Calculations on BaTl2MoWO8 (R3m) with BLYP yield a theoretical band gap of 4.0 eV.

Calculations on Ag3ClI2 (Imm2) with MACE-MPA-0 (machine-learned potential) yield a frequency of the lowest Γ-point optical mode (negative values denote imaginary frequencies) of 26.53 cm-1.

With DFT-PBEsol, we obtain for CoNiInSb (Pmma) (under biaxial strain of -3% in the (100) plane) a magnetic moment of 0.0 μB/atom.

Calculations on Cs3NbO4 (Imm2) (under biaxial strain of +1.5% in the (001) plane) with PET-OMAD-S (machine-learned potential) yield a volume per atom of 26 Å3/atom.

With DFT-PBEsol, we obtain for Cd3STe2 (Imm2) (under biaxial strain of -1% in the (001) plane) an orientationally averaged effective hole mass (harmonic average) of 0.146 m₀, a strain-induced change in total energy of 0.936 meV atom⁻¹ and an average in-plane stress (tensile positive) of -0.448 GPa.

With DFT-PBEsol, we obtain for manganese pyrophosphate (P21/c) an orientationally averaged effective hole mass (harmonic average) of 1.606 m₀ and a maximum local spin moment of 4.510 μB.

With DFT-PBEsol, we obtain for CsRbAgBi (Ama2) (remark: doubtful) an average high-frequency dielectric constant of 7.887 and a polarization-averaged long-wavelength refractive index of 2.808.

With MACE-MPA-0 (machine-learned potential), we obtain for TlPtPO6 (P312) a frequency of the lowest Γ-point optical mode (negative values denote imaginary frequencies) of 93.89 cm-1.

Calculations on CaGa2 (R-3m) with DFT-PBEsol yield a volume per atom of 24 Å3/atom.

Calculations on magnesium cyanamide (R-3m) (uniaxial [0001] strain of -1%) with r²SCAN+rVV10 yield an electron effective mass of 0.95 m₀.

With PET-OMat-S (machine-learned potential), we obtain for Rh3AgCu4 (P2/m) a volume per atom of 14 Å3/atom.

With DFT-r2SCAN, we obtain for TiPdGe (Pnma) (under 5 GPa pressure) a density of electronic states g(E) within roughly 0.4 eV on either side of the Fermi level of 0.390 states/eV per atom.

Calculations on Bi3SbSTe5 (R3m) with rev-vdW-DF2 yield an enthalpy of formation of -0.2 eV/atom.

With r²SCAN0, we obtain for Al4SeS3 (Cm) a theoretical band gap of 2.9 eV.

Measurements on unstrained UAl2 (face-centered cubic, Fd-3m) find a density of 8.138 g/cm³. Calculations on UAl2 (Fd-3m) (+2.4% uniaxial strain along [001]) with DFT-PBEsol yield a crystallographic density Dx of 8.632 g/cm^3, a mean nearest-neighbor separation of 2.841 Å, a shortest bond length from Al to its first coordination sphere of 2.684 Å, a largest Al–ligand distance in the first coordination shell of 2.721 Å and an avg. transverse strain εT of -0.283 %.

Calculations on InGa2P2Sb (Imm2) (under biaxial strain of +1% in the (010) plane) with DFT-r2SCAN yield a strain-induced change in total energy of 2.031 meV atom⁻¹ and an average in-plane stress (tensile positive) of 1.389 GPa.